Calculations on TbHg (space group No. 221) with DFT-HSE06 yield a density of states within about 0.2 eV of the Fermi level of 0.630 states/eV per atom, a spin polarisation near the Fermi level of 25.11 % and a largest spin moment on one atom of 6.314 μB.

With DFT-r2SCAN, we obtain for a Ru dopant on a Ti site (RuTi) in Heusler TiCo2Al (1 out of 8) a substitution energy of 1.41 eV.

Calculations on a Fe dopant on a Ru site (FeRu) in Ru2AlSi (space group No. 123) (1 out of 16) with r²SCAN+rVV10 yield a density of states within about 0.4 eV of the Fermi level of 0.431 states/eV per atom.

Calculations on the Y4AgZn (110) surface (space group No. 123) (7.5 Å slab) with HLE17 yield a calculated band gap of 0.00 eV.

With DFT-r2SCAN, we obtain for Cd4Hg2MgZnTe8 (space group No. 1) a volume of 34.2 Å³/atom.

Calculations on a Mn dopant on an Al site (MnAl) in corundum (Al2O3) (1 out of 16) with DD-RSH-CAM yield a calculated gap between filled and empty levels of 6.259 eV, a net spin moment of the cell of 4 μB and a largest spin moment on one atom of 3.850 μB.

With r²SCAN+SOC, we obtain for the V2MoPd (110) surface (space group No. 123) (6.5 Å slab) a work function of 4.63 eV.

Calculations on the TaMo6 (100) surface (space group No. 139) (7.9 Å slab) with MS-PBEl yield a work function of 3.79 eV.

With WC, we obtain for the (010) surface of GaNbO4 (space group P2/c) (11.1 Å film) a calculated band gap of 2.75 eV.

With BEEF-vdW, we obtain for a neutral missing Cu atom (VCu) in Ti4Rh5Cu (space group No. 123) (40-atom supercell, referenced to the pure elements) (remark: doubtful: it includes the strain energy of another functional's geometry) a defect formation energy of 0.84 eV.

With PBEsol+DMFT, we obtain for MnPt2Al4 (space group No. 166) a largest lasting moment of a d shell in the paramagnet of 2.642 μB and a largest instantaneous moment of a d shell of 2.998 μB.

With rVV10, we obtain for a neutral missing Sn atom (VSn) (3-fold site) in PbCdSn2S4 (space group No. 6) (32-atom supercell, referenced to the pure elements) a defect formation energy of 1.47 eV.

Calculations on neutral O at an interstitial site (O_i) in PtPd5Ag4 (space group No. 123) (40-atom supercell, referenced to the pure elements) with MACE-MPA-0 (machine-learned potential) yield a defect formation energy of 1.01 eV.

With r²SCAN+rVV10, we obtain for a neutral Te vacancy (site 4 of 5) in Ge2BiInTe5 (space group P3m1) (36-atom cell, from the pure elements) a defect formation energy of 1.41 eV.

Calculations on MgIn2Bi (space group No. 123) with DFT-r2SCAN yield a lattice constant a of 4.407 Å and a lattice constant c of 5.498 Å.

With AM05, we obtain for Mg15Si (space group P-6m2) a density of states within about 0.4 eV of the Fermi level of 0.404 states/eV per atom.

Calculations on neutral Zr on the Zn site (ZrZn) in Zr3PdZn2 (space group No. 123) (periodic cell with 24 atoms) with DFT-r2SCAN yield a mean outward shift of the defect site's first shell of neighbours of 0.047 Å and a largest shift of a host atom of 0.152 Å.

Calculations on RbScPo2 (space group R-3m) with DFT-PBEsol (remark: doubtful: it relaxed to a cell whose proportions differ from the given one's by over 8%) yield a shear modulus (Hill average) of 16.34 GPa, a Young's modulus (Hill average) of 41.16 GPa, a Poisson's ratio (Hill average) of 0.259, a longitudinal speed of sound in a polycrystal of 2.798 km/s, a transverse speed of sound in a polycrystal of 1.595 km/s and an elastic Debye temperature of 160.7 K.

With rev-vdW-DF2, we obtain for a neutral Ag vacancy in Ca2AgGa5 (space group P21/m) (32-atom cell, from the pure elements) (remark: doubtful: it includes the strain energy of another functional's geometry) a defect formation energy of 0.60 eV.

With DFT-HSE06, we obtain for the TaZn3 (10-11) surface (space group No. 194) (9.4 Å slab) a work function of 4.35 eV.

Calculations on the Cd3Hg2STe4 (11-20) surface (space group No. 160) (9.0 Å slab) with DFT-HSE06 yield a surface energy of 0.16 J/m2.

With r²SCAN0, we obtain for a neutral O vacancy (site 3 of 3) in SrCaAl4O8 (space group Imm2) (42-atom cell) a calculated widest gap near the Fermi level of 4.980 eV and a calculated gap between filled and empty levels of 4.980 eV.

Calculations on a two-dimensional (2D) nanosheet of H4Al2Si2O9 (space group No. 1) (1 ML) with HSEsol (remark: doubtful) yield an ionization energy of 9.59 eV.

Calculations on MnFeAu4Pd3 (space group No. 8) with r²SCAN+rVV10 yield a net moment of 0.91 μB/atom.

Calculations on Hf4Zr3Ti (space group No. 31) with r²SCAN+SOC yield a density of states within about 0.4 eV of the Fermi level of 0.965 states/eV per atom.

Calculations on a (100) film of Y2HfGa2 (about 14 Å thick (on the ordered crystal's own axes), with Al for the outermost Ga) with DFT-HSE06 yield a work function of 3.34 eV.

Calculations on NbCoNiAl (space group F-43m) with v2-sregTM yield a net moment of 0.35 μB/atom.

With DFT-r2SCAN, we obtain for the (0001) surface of CmCl3 (space group P63/m) (10.3 Å film) a largest spin moment on one atom of 6.814 μB.

Calculations on an Ag dopant on a Ni site (AgNi) (site 4 of 4) in RuCo7Ni4 (space group No. 156) (25% Ag substitution) with DFT (LDA) yield a density of states within about 0.4 eV of the Fermi level of 1.107 states/eV per atom, a spin polarisation near the Fermi level of -41.78 %, a net spin moment of the cell of 12.5 μB and a largest spin moment on one atom of 1.692 μB.

Calculations on the (10-10) surface of MgScGa (space group P-62m) (12.0 Å film) with r²SCAN+D3(BJ)-ATM yield a work function of 3.51 eV.

Calculations on Sr4Au5Ge3 (space group No. 8) with SOGGA yield a density of states within about 0.4 eV of the Fermi level of 0.349 states/eV per atom.

With SOGGA, we obtain for neutral O at an interstitial site (O_i) in Co5Ge (space group No. 65) (36-atom supercell, Co-rich conditions) (remark: doubtful: it includes the strain energy of another functional's geometry) a defect formation energy of 0.20 eV.